Simulation summary

compound & symmetry & method & result \\
\hline
GdBi2O4F & P4/mmm & r2SCAN meta-GGA & energy above the ground-state hull 40 meV per atom; cohesion energy 4.91 eV atom⁻¹; calculated density 8.69 g/cm³; SOC-corrected formation energy -2.194 eV atom⁻¹ \\
BrCl & Cmcm & r²SCAN+rVV10 shifted to the HSE06 gap & refractive index extrapolated to infinite wavelength 2.29; high-frequency dielectric constant 5.24; index of refraction at 589 nm 2.46; long-wavelength birefringence 1.207; birefringence value (Δn) at λ = 589 nm 1.465; Abbe number (ν$_d$) 9.5 \\
AgCuHfSe3 & Cmcm & r²SCAN shifted to the HSE06 gap & index of refraction along a at a wavelength of 589 nm 4.13; index of refraction for b-polarized light (589 nm) 3.50; refractive index at 589 nm for light polarized along c 4.50 \\
KAgScCl$_5$ & C2/c & HSE06 hybrid DFT & theoretical minimum direct band gap 4.22 eV; bandgap calculated with spin–orbit coupling (SOC) 4.19 eV \\
Sr$_2$Os$_3$B$_5$ & C2 & r2SCAN meta-GGA & imaginary part of the interband dielectric function at 0.5 eV 20; imaginary part of the interband dielectric function at 0.75 eV 19; imaginary part of the interband dielectric function at 1 eV 15; imaginary part of the interband dielectric function at 1.25 eV 13; imaginary part of the interband dielectric function at 1.5 eV 11; imaginary part of the interband dielectric function at 2 eV 11 \\
Y$_2$AgTe & Cmcm & r²SCAN+rVV10 & unscreened intraband plasma energy 2.77 eV; lowest unscreened intraband plasma energy over electric-field directions 1.64 eV; lowest volume plasmon energy E$_p$ 14.14 eV; plasmonic FOM (−Re ε/Im ε) at 633 nm 0.32; solar absorptance α$_s$ (opaque) 51 %; visible transmittance T$_{vis}$ at a film thickness of 10 nm 57 % \\
Gd$_3$Co$_3$Ga & Cmcm & r2SCAN meta-GGA & modulus of rigidity 21.9 GPa; Young modulus 59.9 GPa; Poisson's ratio (μ) 0.37; calculated density 8.64 g/cm³; bulk modulus of elasticity 74.1 GPa; A^U 0.60 \\
CaAl$_2$Te$_4$ & I422 & r²SCAN+rVV10 shifted to the HSE06 gap & refractive index extrapolated to infinite wavelength 2.71; high-frequency dielectric constant 7.36; index of refraction at 589 nm 2.97; long-wavelength birefringence 0.212; birefringence value (Δn) at λ = 589 nm 0.279; lowest photon energy with direct absorption coefficient α$_{dir}$ ≥ 1 μm⁻¹ 2.95 eV \\
LaMgPd$_4$ & F$\bar{4}$3m & r2SCAN meta-GGA & theoretical VBM–CBM gap 0.00 eV \\
C$_{20}$H$_{14}$CuN$_{10}$O$_{14}$S$_4$ & P$\bar{1}$ & r²SCAN+rVV10 & zz component of the Cu electric-field-gradient tensor in its principal axis system -12.4 ×10²¹ V/m²; Cu quadrupolar asymmetry parameter η$_Q$ 0.13; unsigned quadrupole coupling constant (QCC) of Cu 66.0 MHz; highest-frequency Cu NQR line 33.1 MHz \\
Y$_3$Ir$_2$Cu & Pnma & r2SCAN meta-GGA & mean Y Bader volume 16.1 Å3; mean Ir Bader volume 32.2 Å3; mean Cu Bader volume 16.6 Å3 \\
SrPtAgGa$_2$ & P4/nmm & r2SCAN meta-GGA & reflectance at 450 nm 65 %; reflectance at 550 nm 64 %; reflectance at 633 nm 67 %; reflectance at 650 nm 66 % \\
C$_{20}$H$_{16}$Cl$_2$N$_2$O$_4$Zn$_2$ & P$\bar{1}$ & r²SCAN+rVV10 & CBM effective mass 5.40 m_0 \\
Th(AsO$_4$)F & C2/m & r2SCAN meta-GGA & zz component of the Th electric-field-gradient tensor in its principal axis system -14.1 ×10²¹ V/m²; Th quadrupolar asymmetry parameter η$_Q$ 0.15; unsigned quadrupole coupling constant (QCC) of Th 1062 MHz; highest-frequency Th NQR line 317 MHz; zz component of the As electric-field-gradient tensor in its principal axis system 6.01 ×10²¹ V/m²; As quadrupolar asymmetry parameter η$_Q$ 0.67 \\
SrCmIO$_6$ & P$\bar{3}$1c & r2SCAN meta-GGA & volume 15.7 Å^3/atom \\
Sr$_2$Ag$_{15}$Zn$_2$ & R$\bar{3}$m & r2SCAN meta-GGA & mean Bader charge on strontium atoms 1.44 e; mean Bader charge on silver atoms -0.21 e; mean Bader charge on zinc atoms 0.12 e \\
BaMgZn$_2$Ge$_2$ & P$\bar{3}$m1 & r2SCAN meta-GGA & barium 5d density of states at the Fermi energy per eV per barium atom 0.21; zinc 3d density of states at the Fermi energy per eV per zinc atom 0.009; germanium 4s density of states at the Fermi energy per eV per germanium atom 0.020; germanium 4p density of states at the Fermi energy per eV per germanium atom 0.21 \\
LiNbI$_6$ & C2/m & r²SCAN+rVV10 & theoretical VBM–CBM gap 0.60 eV \\
K$_2$Na$_3$OsO$_6$ & C2/m & r2SCAN meta-GGA & avg. spin mag. moment per Os (own + induced) 1 μB \\
BiGa$_2$SbO$_8$ & Cmmm & r2SCAN meta-GGA & first-order pressure coefficient of the electronic gap 42.8 meV/GPa; theoretical dE_g/d ln V -8.17 eV; theoretical logarithmic volume derivative of the minimum direct bandgap -8.17 eV; bulk modulus of elasticity 191 GPa \\
Ba$_2$Rh$_2$Cu & Immm & r2SCAN meta-GGA & spectral position of the reflectivity minimum 450 nm; reflectivity at the dip 46 % \\
Ta$_5$Zn & Cmmm & r2SCAN meta-GGA & mean Bader charge on tantalum atoms 0.14 e; mean Bader charge on zinc atoms -0.68 e \\
Sc$_6$O$_2$N & R$\bar{3}$ & r2SCAN meta-GGA & mean Bader charge on scandium atoms 0.91 e; mean Bader charge on oxygen atoms -1.57 e; mean Bader charge on nitrogen atoms -2.13 e \\
FeSn$_4$ & P4/mmm & r2SCAN meta-GGA & iron 3d density of states at the Fermi energy per eV per iron atom 0.60; tin 5s density of states at the Fermi energy per eV per tin atom 0.050; tin 5p density of states at the Fermi energy per eV per tin atom 0.22 \\